Simulation summary

1. carbon on oxygen's site with extra hydrogen near the interface of amorphous SiO2 on amorphous InGaZnO4, model 2, 1.9 Å from interface 1 on the amorphous InGaZnO4 side: TASK (remark: one site in one model; a metastable level in HSE06; the glass itself may hold the carrier; includes a wider rearrangement of the stack; its depth differs with its charge; the same calculation in HSE06 missed its lab check) E_t − E_v (+3/+2), a-InGaZnO4 1.81 eV
2. C on O's site with added H near the interface of amorphous Al2O3 on amorphous InGaZnO4, 3.5 Å into the amorphous InGaZnO4 from interface 2: TASK (remark: one site in one model; the passivant doesn't stay bonded at the defect; includes a wider rearrangement of the stack; an unsure charge correction; the same calculation in HSE06 missed its lab check) E_t − E_v (+7/+5), a-InGaZnO4 1.34 eV
3. V_O + H + F complex near the a-HfO2/a-InGaZnO4 interface, 5.7 Å from interface 1 on the amorphous HfO2 side: r²SCAN (remark: one site in one model; one charge is only metastable; the same calculation in HSE06 missed its lab check) E_t − E_v (+2/0), a-InGaZnO4 2.84 eV